Calculated properties

VTaCN [P31m]; DFT-r2SCAN; electronic DOS in a window of about ±0.4 eV centered on the Fermi energy 0.418 states/eV per atom